First-principles data

La2Zn2PSbO2 in P4mm by DFT-HSE06 → computed smallest direct gap 0.856 eV
Ga2Si2O7 in Fd-3m, #227 by DFT-PBEsol → Poisson's ratio from the Hill-averaged bulk and shear moduli 0.377, longitudinal sound speed in the polycrystalline material 8.094 km s⁻¹, polycrystalline transverse sound velocity 3.594 km s⁻¹, θD from the mean sound velocity 588.1 K
Na2YAsO4 in P2/m, #10 by DFT-PBEsol → K0 93 GPa
GeGa2O4 in Ama2, #40 by DFT-PBEsol → static k value 10.8
vacancy-ordered double perovskite Rb2PdBr6 in Fm-3m by DFT-r2SCAN → calculated density 4.368 g/cm^3, mean distance to the closest neighbouring atom 2.761 Å, lattice parameter a 10.48 Å, first-shell ⟨d⟩ at the Br site 2.490 Å [experimental value: a = 10.38 Å]
MgO in Cmc21 by DFT-r2SCAN → calculated density 2.852 g/cm^3, mean distance to the closest neighbouring atom 1.968 Å, average distance between Mg and its 4 nearest neighbours 1.972 Å [experimental value: MgO (periclase, Fm-3m): density = 3.58 g/cm³ (298 K)]
RbInGeBr6 in P312, #149 by DFT-r2SCAN → atomic volume 37.3 Å^3/atom
ordered ZnS0.25Se0.5Te0.25 in I-42m, #121 by DFT (LDA) → min. optical phonon freq. at Γ (imag. as negative) 69.03 cm^-1
NbTi2SiC4 in P3m1, #156 by OFR2 → computed Eg 0.00 eV
MgTaIrZn in F-43m, #216 by rVV10 → atomic volume 16.1 Å^3/atom
Fe2Pd4CuPt in Cmmm, #65, P = 16 GPa by DFT-HSE06 → electronic DOS in a window of about ±0.2 eV centered on the Fermi energy 0.305 states/eV per atom, spin polarisation near the Fermi level -22.10 %, max. atomic spin moment ms 3.739 μB
Mn2GaGe in I4mm, #107 by DFT-r2SCAN → min. optical phonon freq. at Γ (imag. as negative) 91.91 cm^-1
ordered Mg0.25Cd0.5Hg0.25Te in Pm, #6, P = 2 GPa by DFT-r2SCAN (remark: without LO-TO splitting) → highest optical phonon frequency at Γ 267 cm^-1
ordered Sc2Se1.75S1.25 in C2, #5 by vdW-DF3-opt2 (remark: doubtful: it includes the strain energy of another functional's geometry) → formation energy from the elements -1.91 eV per atom
Ba2Ag2SeTeBr2 in P4mm, #99 by SCAN (remark: doubtful: it includes the strain energy of another functional's geometry) → formation energy from the elements -1.50 eV per atom
Nb3Mn2Fe in P4/mmm, #123 by DFT-PBEsol → calculated density 8.872 g/cm^3, mean distance to the closest neighbouring atom 2.618 Å, lattice parameter a 3.027 Å, c-axis lattice parameter 9.076 Å, ⟨dNN⟩ (Nb site, 8-fold coordination) 2.621 Å
KAuO in I4/mmm, #139 by DFT-HSE06 (remark: without LO-TO splitting) → highest optical phonon frequency at Γ 555 cm^-1
Rb2TaCl3F in Immm by DFT-PBEsol → electronic DOS in a window of about ±0.2 eV centered on the Fermi energy 0.570 states/eV per atom, G_VRH 14.26 GPa, isotropic Young's modulus in the Voigt–Reuss–Hill (VRH) scheme 37.86 GPa, Poisson's ratio from the Hill-averaged bulk and shear moduli 0.328, longitudinal sound speed in the polycrystalline material 3.442 km s⁻¹, polycrystalline transverse sound velocity 1.743 km s⁻¹
AuAlS2 in P2/c, #13 by DFT-HSE06 → formation energy from the elements -0.79 eV per atom
ScTiNbAu in P4mm, #99 by DFT-PBEsol → min. optical phonon freq. at Γ (imag. as negative) 110.2 cm^-1
ordered Sn0.6Si0.3Ge0.1 in R3m, #160, P = 1.5 GPa by DFT-r2SCAN (remark: without LO-TO splitting) → highest optical phonon frequency at Γ 372 cm^-1
ordered ZrTe0.5Se0.5 in Imma, #74 by DFT (LDA) → formation energy from the elements -1.11 eV per atom
Na2MnSnCl6 in R3, #146, at the lattice parameters of Na2MnSnBr6 by HISS → computed Eg 4.37 eV
Be4Te3O in P-43m by r²SCAN+rVV10 → formation energy from the elements -0.67 eV per atom